| Formula | Symmetry | System | Method | Vacuum work function [eV] |
|---|---|---|---|---|
| Ir8Al(001) surface | I4/mmm, no. 139 | 7.7 Å thick layer | r²SCAN | 5.4 |
| SrCuGe(110) surface | I41md, no. 109 | 12.1 Å thick layer | optB88-vdW | 3.5 |
| TaRu3Al2(110) surface | P4/mmm, no. 123 | 6.5 Å thick layer | HSE06 | 4.7 |
| Pd3S2(0001) surface | R32, no. 155 | 10.3 Å thick layer | HSE06 | 5.5 |
| TaIr | - | thin film exposing the (101) face, thickness ≈ 11 Å, indexed as {210} in the underlying cubic cell | HSE06 | 4.8 |
| Ni2CuAl4(11-20) surface | R3m, no. 160 | 5.5 Å thick layer | vdW-DF2 | 4.6 |
| NbWMo2(110) surface | F-43m, no. 216 | 9.0 Å thick layer | HISS | 4.7 |
| MoNi2Si3(11-20) surface | R3m, no. 160 | 5.6 Å thick layer | r²SCAN | 4.5 |
| ordered Mg0.5Zn0.5La(110) surface | P4/mmm, no. 123 | 5.3 Å thick layer | PBEsol | 2.9 |
| TiVMoPt | F-43m | (110) surface, 6.5 Å film | PBEsol | 4.7 |
| Fe5Ni6Ge | - | thin film exposing the (001) face, ≈10-Å-thick layer with the outermost Fe substituted by Mn, indices in the ordered crystal's lattice basis | HSE06 | 4.3 |
| Y2Al3Si2 | C2/m | (100) surface, 19.8 Å film | r²SCAN+D3(BJ) | 3.7 |